Calculated properties

Within r2SCAN+rVV10 with HSE06 band edges, the Al (110)/CsGeI₃ (11-20) interface (remark: this method failed a lab check: a barrier's change between two metals on one substrate) is found to have a Schottky barrier Φ_n of -0.0718 eV and a Schottky barrier Φ_p of 1.14 eV.
Within r2SCAN+rVV10, a ZrSi₂ (021)/HfSi₂ (021) stack is found to have an ideal work of separation (W_sep) of 3.40 J/m2, a shortest distance across the interface of 2.39 Å and a contact potential difference of -0.0294 eV.
Within r2SCAN+rVV10 with HSE06 band edges, Sr₂Sn (101) on top of Sr₄P₂O (001) is found to have a valence band offset of the film with respect to the substrate of 1.32 eV and a conduction band offset of the film with respect to the substrate of -0.0620 eV.
a bilayer with WSSe on top of MoS₂ was studied in HSE06 with r2SCAN's spin-orbit shift, where its calculated bandgap of the bottom layer equals 2.07 eV and its calculated bandgap of the top layer equals 1.90 eV.